First-principles data

[HSE06] Ir2NiO6 (P4_2/mnm, No. 136), (0 0 1) slab, slab thickness = 13.9 Å (remark: doubtful: it includes the strain energy of another functional's geometry): surface formation energy = 1.78 J/m²
[PET-MAD-S 1.6 (machine-learned potential)] Y3Ru2Ge4 (C2/m, No. 12), (0 1 0) slab, slab thickness = 6.4 Å: surface formation energy = 1.58 J/m²
[r2SCAN] La2RhAl4Ge2 (I4/mmm, No. 139), (1 0 0) slab, slab thickness = 8.5 Å: surface formation energy = 1.21 J/m²
[r²SCAN+SOC] V3Mo2Ru (P4/mmm, No. 123), (1 1 0) slab, slab thickness = 6.4 Å: surface formation energy = 3.02 J/m²
[r2SCAN] CaAuInGa (C2/m), (100) surface, 10.4 Å film (remark: doubtful: it includes the strain energy of another functional's geometry): surface formation energy = 0.77 J/m²
[r2SCAN] CaAg2GeS4 (I222, No. 23), (1 0 0) slab, slab thickness = 6.8 Å: surface formation energy = 0.24 J/m²
[PBEsol] NbNiGe (Pnma, No. 62), (1 0 0) slab, slab thickness = 6.2 Å: surface formation energy = 2.84 J/m²
[PBEsol] Rb2P2MnS6 (P2_1/c, No. 14), (0 1 0) slab, slab thickness = 12.2 Å: surface formation energy = 0.13 J/m²
[PET-OMAD-S (machine-learned potential)] CsYCdBr6 (P312), (11-20) surface, 3.6 Å film: surface formation energy = 0.14 J/m²
[r²SCAN+D3(BJ)-ATM] ordered Sr0.5Ca0.5Ag (P4/mmm, No. 123), (1 1 0) slab, slab thickness = 8.0 Å: surface formation energy = 0.73 J/m²
[PBEsol] HfCoSi (I4/mmm, No. 139), (1 0 0) slab, slab thickness = 3.7 Å: surface formation energy = 2.64 J/m²
[HSE06] Zr3IrGa5 (P-62m), (10-10) surface, 5.7 Å film (remark: doubtful: it includes the strain energy of another functional's geometry): surface formation energy = 1.70 J/m²
[HSE06] HfPtPdCu (I-4m2), (100) surface, 4.0 Å film (remark: doubtful: it includes the strain energy of another functional's geometry): surface formation energy = 2.00 J/m²
[r2SCAN] HfGeO4 (P2_12_12, No. 18), (0 0 1) slab, slab thickness = 11.0 Å (remark: doubtful: the cell's symmetry or starting geometry may have kept it from a lower structure): surface formation energy = 3.07 J/m²
[r2SCAN] Sc2SnN (P63/mmc), (11-20) surface, 4.9 Å film: surface formation energy = 1.53 J/m²
[r2SCAN] Nb5Mo4Al (P4/mmm, No. 123), (1 1 0) slab, slab thickness = 9.1 Å: surface formation energy = 2.52 J/m²
[MACE-MPA-0 (machine-learned potential)] Pt2Pd3Zn2 (C2/m, No. 12), (1 0 0) slab, slab thickness = 13.1 Å: surface formation energy = 1.55 J/m²
[PBEsol] PtPdNi2 (R-3m, No. 166), (11-20) slab, slab thickness = 4.0 Å: surface formation energy = 2.24 J/m²
[r2SCAN] MgV4AlC2 (P-6m2), (11-20) surface, 7.3 Å film: surface formation energy = 2.73 J/m²
[EAM (force field)] CoCu5Al4 (C2/m), (010) surface, 4.0 Å film: surface formation energy = 1.30 J/m²
[PBEsol+SOC] NpIr2Si2 (P4/nmm, No. 129), (1 0 0) slab, slab thickness = 4.1 Å (remark: not the ground state; doubtful: the run may have ended in a false, metastable or unconverged electronic or spin state): surface formation energy = 1.90 J/m²
[PBEsol] CaLaNiCu (Amm2, No. 38), (0 1 0) slab, slab thickness = 3.9 Å: surface formation energy = 0.93 J/m²
[PET-OMat-S (machine-learned potential)] Y4AgIn (P4/mmm), (110) surface, 7.5 Å film: surface formation energy = 0.80 J/m²
[r²SCAN+D4] In2AlF6 (C2/m, No. 12), (0 1 0) slab, slab thickness = 14.5 Å: surface formation energy = 0.35 J/m²